Calculated properties

- wurtzite-structure Al0.75Sc0.25N containing 2.08 at.% zinc and 2.08 at.% zirconium relative to total cations, zero stress, one Al34Sc12ZrZnN48 special quasirandom structure (SQS): r2SCAN+rVV10 mean Bader charge of Al 2.50 e
- polar orthorhombic (Pca21) HfO2 with V on 12.5% of the cation sites and N on 6.25% of the anion sites, stress-free, one quasi-random Hf28V4O60N4 cell, single domain, axis 1 the long one and 3 along the polarization as counted from fluorite: HSE06 (remark: not checked against measurements) piezoelectric constant d33 -6.5 pm/V, piezoelectric constant d31 -19.0 pm/V, piezoelectric constant d32 4.3 pm/V, piezoelectric constant d15 -19.4 pm/V, piezoelectric constant d24 3.8 pm/V, piezoelectric constant d33,f of a clamped film (along c) -6.61 pm/V
- monoclinic HfO2, Lu_Hf-S_O, charge +3, on the O site with 3 Hf at 2.04 to 2.14 Å, atom: Lu with 6 O at 2.08 to 2.33 Å and 1 S at 2.79 Å, part of the defect: r2SCAN ΔSCF (remark: such values missed their lab check, which had only other elements) core-level Lu 4d binding-energy shift (relative to Lu on Hf's site at charge -1) 1.49 eV, initial-state part of the Lu 4d shift (relative to Lu on Hf's site at charge -1) 1.59 eV, final-state (screening) part of the Lu 4d shift (relative to Lu on Hf's site at charge -1) -0.10 eV
- gaseous SiH3(CF3), name: (trifluoromethyl)silane: G0W0@ωB97X-D3(BJ)//ωB97X-D3(BJ) binding energy of occupied level 7 (counted from the highest, with levels of like energy grouped) 20.0 eV
- AlN (hexagonal, P63mc) with 2.78% Te occupancy on the N site (1.3×10²¹ cm⁻³), q = 0 dopants in a periodic supercell, undoped-host r2SCAN lattice parameters, site symmetry Cs, scalar-relativistic: LAK on r2SCAN geometries (remark: not checked against measurements) shift of the conduction band edge on doping (aligned at the host's cores) -0.093 eV, spectral weight kept by the conduction band edge 65 %, share of the conduction band edge on Te 0.8 %, spin splitting of the conduction band edge (minority minus majority) -0.104 eV
- O vacancy decorated with NH near the interface of amorphous SiO2 on amorphous InGaZnO4, z = 2.2 Å into amorphous InGaZnO4, with z = 0 at interface 1: HSE06 (remark: one site in one model; the passivant doesn't stay bonded at the defect; the defect moves or rebonds away from this site; this method missed its lab check) isotropic N-14 hyperfine coupling of the atom with the most spin (charge state +3) 35.5 MHz
- alpha-Al2O3 in No. 167, Cd_Al center, charge +1, spin 1, about C3 symmetry, nucleus: O with 4 Al at 1.85 to 2.00 Å, 3.81 Å from the atom with the most spin, mean of 3 alike: HSE06 net p spin on the atom (in its PAW sphere) 0.028 electrons
- C on O's site with added H near the interface of amorphous HfO2 on amorphous InGa3Zn2O8, 0.1 Å into the amorphous HfO2 from interface 1: TASK (remark: one site in one model; one charge is only metastable; includes a wider rearrangement of the stack; its depth differs with its charge; the same calculation in HSE06 missed its lab check) transition level above valence band of amorphous InGa3Zn2O8 (+5/+4) 3.75 eV
- non-crystalline In-Ga oxide of metal composition In:Ga = 1:5, Ga atom (bonded to 4 O; 3.82 Å from the defect) at an O vacancy holding one H (charge -1; as H on metal; the missing O was bonded to 1 In and 2 Ga; nearest metals Ga at 1.3 Å, Ga at 2.0 Å, In at 2.2 Å, Ga at 3.5 Å and Ga at 3.6 Å): r²SCAN (remark: not checked against measurements; a learned potential made the glass; metals trap two of the electrons, and in HSE06 such forms are almost never as stable as charge +1; without the cell's charged background, about 0.2 eV higher per unit of positive charge; with the core hole its sign may differ) initial-state Ga 1s binding-energy shift (relative to its element's mean in the defect-free film) -0.06 eV, initial-state Ga 1s binding-energy shift (relative to the same atom without the defect) -0.22 eV
- H3PO4 attack on a ScCl2(H2O)-OSc(OH)2(H2O) cluster representing Sc2O3 with Sc–O bond rupture in aqueous medium, 3 additional explicit H₂O, etchant at 1 mol L⁻¹, path starting with binding of the new group at the metal center: B3LYP-D4/C-PCM (remark: this method missed its lab check; the metal has fewer neighbors than in many solids, so may react far more easily than its film; the metal may hold too few waters; ωB97M-V's barriers on metals are below measured ones; forms with a further bridge, which can be much lower, were left out) Gibbs energy rise at 25 °C (between the two points that set ωB97M-V's barrier) 39.6 kJ/mol
- amorphous InGaZnO4 of low density (4.75 g/cm³), O atom (of a hydroxyl; neighbours Ga at 1.96 Å (which has 4 O), In at 2.20 Å (6 O), In at 2.49 Å (6 O); H at 0.982 Å; 0.98 Å from the defect) at interstitial H (charge +1; as a hydroxyl; nearest metals Zn at 2.4 Å, Ga at 2.5 Å, Ga at 2.6 Å, In at 2.8 Å and In at 3.0 Å), 1 eV broadening, energy scale calibrated to ZnO's measured peak: r2SCAN with half a core hole (remark: such values missed their lab check; a learned potential made the glass; includes a lasting rearrangement of the glass) onset of the O K-edge absorption (where the cross-section reaches 0.25 Mb) 533.36 eV, centroid of the O K-edge absorption (over 528 to 548 eV) 540.16 eV, peak energy of the O K-edge absorption (the only peak) 539.4 eV
- complex of one oxygen vacancy and 2 hydrogen atoms near the m-HfO2(001)/a-SiO2 interface, z = 6.2 Å into amorphous SiO2, with z = 0 at interface 1: r²SCAN (remark: one site in one model; not checked against measurements) binding energy (positive if bound) relative to 2 free H atoms (charge 0 before and after) 5.17 eV, binding energy (positive if bound) relative to 2 free H atoms (Fermi level at mid-gap of monoclinic HfO2) 5.17 eV, binding energy (positive if bound) relative to 2 free H atoms (Fermi level at the CBM of monoclinic HfO2) 5.17 eV
- Ge at an Ni site in a-Ni60Nb40, avg. over sites: r²SCAN (remark: not checked against measurements; a learned potential made the glass; only 2 sites gave a value; sites were chosen for an easy hop of the host's atom) binding energy to a neighbouring Ni vacancy (positive if they attract) 0.22 eV, barrier to hop into a neighbouring Ni vacancy 0.20 eV
- H adatom on Ni/Si-terminated NiSi(111) at an initial I coverage of 5.2 nm⁻², 1.16 nm² surface supercell: optB88-vdW//rev-vdW-DF2 (remark: the same calculation in rev-vdW-DF2 missed its lab check on clean surfaces) formation energy (against H2(g)) -0.11 eV, change in adsorption energy from the clean surface (positive if weaker) 0.50 eV
- a-In–Ga–Zn–O with cation ratio In:Ga:Zn = 2:3:1, O atom (neighbours Ga at 1.88 Å (which has 4 O), In at 2.05 Å (5 O), In at 2.36 Å (7 O), In at 2.44 Å (6 O); 2.31 Å from the defect) at an O vacancy (charge +2; the missing O was bonded to 3 In and 1 Ga; nearest metals In at 2.4 Å, In at 2.4 Å, In at 2.5 Å, Ga at 2.6 Å and Ga at 2.6 Å): r2SCAN with a full core hole (remark: such values missed their lab check; a learned potential made the glass; includes a lasting rearrangement of the glass) shift of the onset of the O K-edge absorption (relative to the same atom without the defect) -0.13 eV, shift of the centroid of the O K-edge absorption (relative to the same atom without the defect) 0.09 eV
- intermediate of the gas-phase ligand exchange Pt(acac)2 + AlI3 → Pt(acac)I + Al(acac)I2, singlet, with both the old and the new bonds, off the path; acac: acetylacetonate: PBE0-D3(BJ)//ωB97X-D3(BJ) (remark: not checked against measurements) enthalpy at 298 K relative to the separated reactants -153.5 kJ/mol
- one Cs atom on free-standing monolayer 1T-ZrS2 with two S vacancies, one in each face and as close as they can be, where it lands, in a periodic sheet of 46 atoms: HSE06+rVV10 on r2SCAN+rVV10 geometries highest filled level relative to the vacuum (on the atom's side) -4.17 eV, lowest empty level relative to the vacuum (on the atom's side) -3.86 eV
- Ta(CH3)3Cl2* → Ta(CH3)3Cl* + Cl* on H-precovered, Si-terminated TaSi2(10-12) (13.8 H/nm²), 1.53 nm² surface supercell: optB88-vdW//rev-vdW-DF2 (remark: the same calculation in rev-vdW-DF2 missed its lab check on clean surfaces' barriers; the surface itself rearranges; it binds differently on the clean surface) energy of the transition state less that on the clean surface, both relative to the gas 1.06 eV
- non-crystalline In-Zn oxide of metal composition In:Zn = 1:5, Zn atom (bonded to 4 O; 3.31 Å from the defect) at an O vacancy holding two H (charge 0; as two H on metals; the missing O was bonded to 2 In and 2 Zn; nearest metals Zn at 1.9 Å, In at 2.2 Å, In at 2.5 Å, Zn at 2.7 Å and Zn at 3.6 Å): r²SCAN (remark: such values missed their lab check; a learned potential made the glass) quadrupole coupling C_Q of ⁶⁷Zn -18.5 MHz, field-gradient asymmetry η 0.23
- oxidative addition reaction Ru(PF3)4 + HCl → RuHCl(PF3)4 in the gas phase: ωB97X-D3(BJ) Hirshfeld charge on the Ru in the product 0.01 e
- 4H-SiC, Si_C-F_i, quasi-cubic C site, spin moment 0 μB in charge state +3 and 1 μB in charge state +2: HISS (remark: one charge is never the lowest (negative U); such barriers missed their lab check, and real ones can be far lower) classical capture barrier from the configuration-coordinate curves (hole capture at charge +2) 0.06 eV
- a-SiO2 (4.1 OH/nm²), etch step (*O)SiCl3 + Cl2(g) → *OCl + SiCl4(g) (Cl2 breaking the last Si-O back bond; once the site has reacted with 2 HCl), fourfold-coordinated Si, initially 1.61 Å from O and 2.01/2.03/2.04 Å from its Cl neighbors, 1.61 Å bond dissociates, 1.45 nm² simulation cell: rev-vdW-DF2//r2SCAN+rVV10 (remark: not checked against measurements; one patch of a glass that a learned potential made; one site of one small amorphous model; the surface is metastable, as it has a lower form) adsorption energy before reaction (negative if bound) -0.26 eV, reaction energy (from the separated reactants to the separated products) 1.36 eV, reaction energy (from the separated reactants to the separated products, at the best site found) 1.26 eV, reaction energy (from the separated reactants to the adsorbed products, before desorption) 1.01 eV, desorption energy of the gaseous product 0.35 eV
- otherwise H-covered Si(110), band of the Si-H stretch of SiH bonded to three Si (mixed with the As-H stretch of AsH2 bonded to Ge; 2 modes per cell) at the reacting site after the step AsH3(g) → AsH2* + H* (at two bonded surface atoms (bare Ge and bare Ge)), 1.3 nm² cell: PBEsol (remark: not checked against measurements; the product may have lower forms) infrared intensity (per cell, field normal to the surface) 6.6 km/mol
- HfB2 in No. 191, tin diffusion via vacancies, Hf-site species + V_Hf pair, chemical-potential range cut off by elemental precipitation or spontaneous vacancies, stability against other compounds not imposed: RPBE on r2SCAN geometries (remark: the same calculation in r2SCAN missed its lab check; may not be converged with the cell's size; an upper bound; diffusion in real samples may be far faster) activation energy of diffusion with equilibrium vacancies (Hf-rich) 9.17 eV, activation energy of diffusion with equilibrium vacancies (B-rich) 6.24 eV
- β-Si3N4(0001) with surface densities of 6.0 nm⁻² for NH2 and 6.0 nm⁻² for NH, band of the symmetric Si-N stretch of N bonded to Hf and two Si (one mode per cell) at the reacting site before the step N-H* + N-Hf(NH2)3* → (N)2Hf(NH2)2* + NH3 (earlier: HfCl4 binds at N-H and loses Cl as HCl, then NH3 replaces the grafted group's Cl with NH2, releasing HCl (three times)), 1.5 nm² supercell: PBEsol mean length of the stretching bonds 1.702 Å
- LiF(100), ligand transfer F* + Al(NMe2)3 → NMe2* + AlF(NMe2)2, which hands NMe2 to a top Li atom (originally bonded to 5 F), 1.18 nm² cell: RPBE//r2SCAN+rVV10 (remark: not checked against measurements; a surface atom is also pulled from its site; the product has a lower form) reaction energy (from the separated reactants to the separated products) 2.36 eV, desorption energy of the gaseous product 0.62 eV
- a-In–Ga–Zn–O with cation ratio In:Ga:Zn = 3:2:1, O atom (bonded to 2 In and 1 Ga; 3.38 Å from the defect) at an O vacancy (charge 0; the missing O was bonded to 3 In; nearest metals In at 1.7 Å, In at 2.0 Å, In at 2.3 Å, Ga at 3.0 Å and Ga at 3.5 Å): r²SCAN (remark: such values missed their lab check; a learned potential made the glass) quadrupole coupling C_Q of ¹⁷O 5.47 MHz, field-gradient asymmetry η 0.35
- gas-phase reaction MoO2Br2 + Si(NH2)3 → MoOBr2 + Si(O)(NH2)3, second reactant: a molecular model of a K centre, which is a threefold Si with an unpaired electron; surface modeled: silicon nitride: ωB97M-V//ωB97X-D3(BJ) (remark: not checked against measurements; the pair has a much lower bound form, so the molecule may stay on the site instead) reaction enthalpy at 298 K 43.8 kJ/mol, Gibbs energy of reaction at 100 °C and 1 bar 36.4 kJ/mol, Gibbs energy of reaction at 200 °C and 1 bar 34.4 kJ/mol, Gibbs energy of reaction at 300 °C and 1 bar 32.5 kJ/mol, Gibbs energy of reaction at 400 °C and 1 bar 30.6 kJ/mol
- cubic La2O3, Al_La center, Wyckoff 24d, CN = 6 (O), d_avg = 2.45 Å: DD-RSH-CAM (remark: the carriers may be the host's own; r2SCAN misplaces the host's 4f levels; the host's gap may be too wide) transition level above valence band (0/-1) 5.27 eV, transition level below conduction band (0/-1) 0.95 eV
- a shorted capacitor of polar (Pca21) Hf0.5Zr0.5O2 (001) between W(110) electrodes, 8 cation planes thick, ordered alloy, bcc W strained to fit the film, abrupt single-domain model, polarization counted from cubic fluorite, with 1/2 O removed and 1/2 N added for each outermost cation at its top interface: TASK on r2SCAN+rVV10 geometries (remark: not checked against measurements; such voltages were far off in lab checks, mostly with the wrong sign) built-in voltage (top electron barrier minus bottom, at zero displacement field) -0.35 V
- regular As-As bond with 2 added F atoms near the Al2O3/As-terminated In0.5Ga0.5As(001) interface, in In0.5Ga0.5As, 1.2 Å from the lower As-terminated In0.5Ga0.5As(001)/Al2O3 interface (no. 2): r²SCAN (remark: one site in one model; one charge is only metastable; the passivant doesn't stay bonded at the defect; includes a wider rearrangement of the stack; the same calculation in HSE06 missed its lab check) transition level above valence band of In0.5Ga0.5As (0/-1) -0.21 eV
- (100) germanium substrate, originally bare with buckled dimers in a p(2×2) pattern, that has taken up 1.6 × 10¹⁴ O atoms cm⁻², recoil ejection of Ge from the surface, kick along the outward normal to Ge, 3 Ge-Ge and 2 Ge-O bonds to the surface, 0.82 Å below the highest atom, 1.28 nm² cell at 0 K, one trajectory at 5.984 eV recoil: r2SCAN molecular dynamics angle of its flight from the normal (as the GeO comes clear) 45 degrees, kinetic energy of its lateral motion (as the GeO comes clear) 0.31 eV, kinetic energy of its rotation and vibration (as the GeO comes clear) 0.05 eV, kinetic energy of the slab (as the GeO comes clear) 0.46 eV, largest displacement in the slab (as the GeO comes clear) 0.55 Å